Relaxed structures from a DFT study of one impact of a neutral 25 eV Ar atom on Si(100)-(2×1), with one H on each dimer atom, after 6.8 exchanges per nm² of H for F; incident along the normal, aimed at a point 0.1 Å from the highest Si atom, on a line that passes 0.59 Å from F 1.5 Å above the top and 0.10 Å from Si at the top

They can include metastable forms, forms that only their symmetry keeps from distorting, and reference structures, such as a clean host or a free molecule. Many lattices were held, and may come from another functional. Learned potentials proposed many of the starting structures, and made any amorphous part.

A slab (16 F, 32 H and 144 Si atoms), relaxed in r2SCAN with the first 64 atoms held:
192
Lattice="10.8715 10.8715 0 -10.8715 10.8715 0 0 0 27.1" pbc="T T F"
H 0.806 0.806 2.006
H 1.912 1.912 2.006
H -1.914 3.522 2
H 3.524 3.524 2.006
H -0.804 4.632 2
H 4.63 4.63 2.006
H -4.63 6.242 2.006
H 0.804 6.239 2
H 6.242 6.242 2.006
H -3.524 7.348 2.006
H 7.348 7.348 2.006
H 1.914 7.35 2
H -7.35 8.957 2
H -1.912 8.959 2.006
H 3.521 8.957 2
H 8.959 8.959 2.006
H -6.239 10.068 2
H -0.806 10.066 2.006
H 4.632 10.068 2
H 10.066 10.066 2.006
H -4.632 11.675 2
H 0.806 11.677 2.006
H 6.239 11.675 2
H -3.522 12.786 2
H 1.912 12.784 2.006
H 7.35 12.786 2
H -1.914 14.393 2
H 3.524 14.395 2.006
H -0.804 15.504 2
H 4.63 15.502 2.006
H 0.804 17.111 2
H 1.914 18.222 2
Si 0 0 2.928
Si -2.718 2.718 2.928
Si 2.718 2.718 2.928
Si -5.436 5.436 2.928
Si 0 5.436 2.928
Si 5.436 5.436 2.928
Si -8.154 8.154 2.928
Si -2.718 8.154 2.928
Si 2.718 8.154 2.928
Si 8.154 8.154 2.928
Si -5.436 10.872 2.928
Si 0 10.872 2.928
Si 5.436 10.872 2.928
Si -2.718 13.589 2.928
Si 2.718 13.589 2.928
Si 0 16.307 2.928
Si -1.359 1.359 4.287
Si -4.077 4.077 4.287
Si 1.359 4.077 4.287
Si -6.795 6.795 4.287
Si -1.359 6.795 4.287
Si 4.077 6.795 4.287
Si -9.513 9.513 4.287
Si -4.077 9.513 4.287
Si 1.359 9.513 4.287
Si 6.795 9.513 4.287
Si -6.795 12.231 4.287
Si -1.359 12.231 4.287
Si 4.077 12.231 4.287
Si -4.077 14.948 4.287
Si 1.359 14.948 4.287
Si -1.359 17.666 4.287
Si -2.723 5.441 5.629
Si -0.005 8.159 5.629
Si -8.159 10.877 5.629
Si 2.713 10.877 5.629
Si -5.441 13.595 5.629
Si 5.431 13.595 5.629
Si -2.723 16.313 5.629
Si -0.005 19.031 5.629
Si -0.007 2.725 5.656
Si 2.711 5.443 5.656
Si -5.443 8.161 5.656
Si 5.429 8.161 5.656
Si -2.725 10.879 5.656
Si 8.147 10.879 5.656
Si -0.007 13.597 5.656
Si 2.711 16.315 5.656
Si -1.381 4.1 7.002
Si -4.07 6.789 7
Si 1.337 6.818 7.002
Si -6.816 9.536 7.002
Si -1.352 9.507 7
Si 4.055 9.536 7.002
Si -9.506 12.225 7
Si 1.366 12.225 7
Si -4.098 12.253 7.002
Si 6.773 12.253 7.002
Si -6.788 14.943 7
Si 4.083 14.943 7
Si -1.381 14.971 7.002
Si -4.07 17.661 7
Si 1.337 17.689 7.002
Si -1.352 20.378 7
Si -2.758 2.759 8.36
Si -5.425 5.426 8.358
Si -0.04 5.477 8.361
Si -2.707 8.144 8.358
Si -8.193 8.195 8.36
Si 2.678 8.195 8.36
Si -10.861 10.862 8.358
Si -5.475 10.912 8.36
Si 0.011 10.862 8.358
Si 5.396 10.912 8.36
Si -8.143 13.58 8.358
Si -2.758 13.63 8.36
Si 2.729 13.58 8.358
Si -5.425 16.298 8.358
Si -0.04 16.348 8.361
Si -2.707 19.016 8.358
Si -1.374 1.376 9.637
Si 1.343 4.094 9.637
Si -6.81 6.812 9.637
Si 4.061 6.812 9.637
Si -4.092 9.53 9.637
Si 6.779 9.53 9.637
Si -1.374 12.247 9.637
Si 1.343 14.965 9.637
Si -4.093 4.095 9.794
Si -1.375 6.813 9.794
Si -9.528 9.531 9.794
Si 1.343 9.531 9.794
Si -6.811 12.249 9.794
Si 4.061 12.249 9.794
Si -4.093 14.967 9.794
Si -1.375 17.685 9.794
Si -0.017 2.737 10.965
Si 2.701 5.454 10.965
Si -5.453 8.172 10.965
Si 5.418 8.172 10.965
Si -2.735 10.89 10.965
Si 8.136 10.89 10.965
Si -0.017 13.608 10.965
Si 2.701 16.326 10.965
Si -2.737 5.457 11.181
Si -0.019 8.175 11.181
Si -8.173 10.893 11.181
Si 2.699 10.893 11.181
Si -5.455 13.611 11.181
Si 5.416 13.611 11.181
Si -2.737 16.329 11.181
Si -0.019 19.047 11.181
Si 1.282 1.436 12.441
Si -1.322 4.041 12.435
Si 4 4.154 12.442
Si 1.396 6.759 12.435
Si -4.154 6.872 12.442
Si 6.718 6.872 12.442
Si -6.758 9.476 12.435
Si 4.113 9.476 12.435
Si -1.436 9.59 12.441
Si 9.436 9.59 12.441
Si -4.04 12.194 12.435
Si 6.831 12.194 12.435
Si 1.282 12.308 12.441
Si -1.322 14.912 12.435
Si 4 15.026 12.442
Si 1.396 17.63 12.435
Si -0.527 0.527 13.631
Si -2.236 2.236 13.628
Si 2.191 3.245 13.631
Si 0.482 4.954 13.629
Si -5.963 5.963 13.632
Si 4.908 5.963 13.632
Si -7.672 7.672 13.629
Si 3.2 7.672 13.629
Si -3.245 8.681 13.631
Si 7.626 8.681 13.631
Si -4.954 10.39 13.629
Si 5.918 10.39 13.629
Si -0.527 11.399 13.631
Si -2.236 13.107 13.628
Si 2.191 14.117 13.631
Si 0.482 15.825 13.628
F 2.566 2.865 15.147
F 0.096 5.336 15.142
F 5.284 5.583 15.148
F 2.813 8.054 15.142
F -2.87 8.301 15.147
F 8.002 8.301 15.147
F -5.34 10.772 15.142
F 5.531 10.772 15.142
F -0.152 11.019 15.147
F 10.72 11.019 15.147
F -2.622 13.489 15.142
F 8.249 13.489 15.142
F 2.566 13.737 15.147
F 0.096 16.207 15.142
F 5.284 16.455 15.148
F 2.813 18.925 15.142

A slab after an impact (16 F, 32 H and 144 Si atoms), relaxed in r2SCAN with the first 64 atoms held:
192
Lattice="10.8715 10.8715 0 -10.8715 10.8715 0 0 0 27.1" pbc="T T F"
H 0.806 0.806 2.006
H 1.912 1.912 2.006
H -1.914 3.522 2
H 3.524 3.524 2.006
H -0.804 4.632 2
H 4.63 4.63 2.006
H -4.63 6.242 2.006
H 0.804 6.239 2
H 6.242 6.242 2.006
H -3.524 7.348 2.006
H 7.348 7.348 2.006
H 1.914 7.35 2
H -7.35 8.957 2
H -1.912 8.959 2.006
H 3.521 8.957 2
H 8.959 8.959 2.006
H -6.239 10.068 2
H -0.806 10.066 2.006
H 4.632 10.068 2
H 10.066 10.066 2.006
H -4.632 11.675 2
H 0.806 11.677 2.006
H 6.239 11.675 2
H -3.522 12.786 2
H 1.912 12.784 2.006
H 7.35 12.786 2
H -1.914 14.393 2
H 3.524 14.395 2.006
H -0.804 15.504 2
H 4.63 15.502 2.006
H 0.804 17.111 2
H 1.914 18.222 2
Si 0 0 2.928
Si -2.718 2.718 2.928
Si 2.718 2.718 2.928
Si -5.436 5.436 2.928
Si 0 5.436 2.928
Si 5.436 5.436 2.928
Si -8.154 8.154 2.928
Si -2.718 8.154 2.928
Si 2.718 8.154 2.928
Si 8.154 8.154 2.928
Si -5.436 10.872 2.928
Si 0 10.872 2.928
Si 5.436 10.872 2.928
Si -2.718 13.589 2.928
Si 2.718 13.589 2.928
Si 0 16.307 2.928
Si -1.359 1.359 4.287
Si -4.077 4.077 4.287
Si 1.359 4.077 4.287
Si -6.795 6.795 4.287
Si -1.359 6.795 4.287
Si 4.077 6.795 4.287
Si -9.513 9.513 4.287
Si -4.077 9.513 4.287
Si 1.359 9.513 4.287
Si 6.795 9.513 4.287
Si -6.795 12.231 4.287
Si -1.359 12.231 4.287
Si 4.077 12.231 4.287
Si -4.077 14.948 4.287
Si 1.359 14.948 4.287
Si -1.359 17.666 4.287
Si -2.718 5.432 5.631
Si 0.022 8.141 5.613
Si -5.438 8.153 5.649
Si -8.16 10.875 5.631
Si -2.715 10.872 5.647
Si 2.722 10.871 5.626
Si -5.444 13.6 5.621
Si 5.437 13.587 5.627
Si -2.719 16.312 5.624
Si -0.002 19.024 5.627
Si -0.005 2.718 5.657
Si 2.713 5.43 5.662
Si 5.435 8.153 5.654
Si 8.151 10.87 5.655
Si 0 13.589 5.656
Si 2.72 16.307 5.658
Si -1.388 4.08 7.008
Si -4.071 6.785 6.995
Si 1.329 6.793 7.014
Si -6.815 9.514 6.992
Si -1.296 9.516 6.955
Si 4.051 9.517 6.997
Si -9.514 12.206 7.006
Si 1.387 12.224 6.994
Si 6.768 12.235 7
Si -4.079 12.269 6.977
Si -6.796 14.917 7.01
Si 4.101 14.938 7
Si -1.369 14.974 6.99
Si -4.07 17.642 6.995
Si 1.343 17.681 6.997
Si -1.355 20.356 6.994
Si -2.62 8.115 8.286
Si -5.499 10.944 8.32
Si -2.745 13.639 8.349
Si -5.424 16.277 8.348
Si -5.387 5.392 8.374
Si -0.053 5.446 8.375
Si 2.688 8.165 8.354
Si 0.054 10.844 8.352
Si 5.395 10.887 8.355
Si -8.157 13.553 8.373
Si 2.752 13.572 8.361
Si 8.115 13.594 8.36
Si -0.027 16.337 8.362
Si -2.705 18.991 8.353
Si 2.67 19.064 8.364
Si 0.003 21.702 8.353
Si -3.778 9.805 9.355
Si 4.063 6.777 9.629
Si 6.779 9.502 9.627
Si 9.502 12.215 9.632
Si -1.272 12.316 9.589
Si 1.373 14.964 9.639
Si 4.025 17.616 9.602
Si 1.337 4.07 9.657
Si -1.391 6.782 9.827
Si 1.349 9.482 9.797
Si -6.825 12.216 9.823
Si 4.058 12.217 9.795
Si -4.105 14.94 9.788
Si 6.795 14.919 9.819
Si -1.377 17.653 9.792
Si 1.327 20.374 9.804
F -4.519 8.842 10.637
Si 5.419 8.14 10.942
Si 8.134 10.86 10.946
Si -2.606 11 10.939
Si -0.043 2.717 10.965
Si 2.686 5.452 10.966
Si 0.038 13.618 10.982
Si 2.7 16.298 11.013
Si -2.722 5.374 11.234
Si 0.018 8.095 11.193
Si 2.704 10.844 11.176
Si -8.216 10.86 11.209
Si -5.489 13.607 11.184
Si 5.418 13.563 11.19
Si -2.749 16.296 11.17
Si -0.03 19.009 11.19
Si -5.771 7.794 11.33
Si 1.264 1.453 12.445
Si 3.942 4.128 12.445
Si 6.703 6.833 12.423
Si 4.113 9.423 12.424
Si -1.467 9.504 12.366
Si 9.427 9.563 12.427
Si -4.084 12.141 12.386
Si 1.257 12.221 12.442
Si 6.848 12.158 12.435
Si -1.36 14.849 12.421
Si -1.207 4.051 12.495
Si 1.347 6.62 12.491
Si 3.974 14.95 12.461
Si 1.351 17.567 12.473
Si -4.197 6.642 12.624
Si -6.918 9.4 12.578
Si -2.218 2.236 13.606
Si 4.889 5.925 13.603
Si 3.163 7.62 13.602
Si -3.286 8.602 13.59
Si 7.622 8.635 13.605
Si -4.985 10.31 13.587
Si 5.92 10.344 13.609
Si -0.586 11.3 13.596
Si 10.34 11.373 13.607
Si -2.275 13.026 13.6
Si 2.156 14.033 13.625
Si 0.438 15.735 13.632
Si 2.076 3.316 13.665
Si 4.833 16.69 13.802
Si 3.106 18.435 13.784
Si 0.39 5.018 13.959
F 2.583 2.791 15.107
F 5.278 5.546 15.117
F 2.838 8.031 15.124
F 8 8.245 15.118
F -2.862 8.314 15.113
F -5.297 10.728 15.108
F 5.544 10.71 15.129
F -0.25 10.889 15.112
F 10.713 10.965 15.118
F -2.638 13.412 15.116
F 8.249 13.431 15.131
F 2.583 13.704 15.138
F 0.069 16.1 15.153
F 5.134 16.304 15.328
F 2.706 18.762 15.301
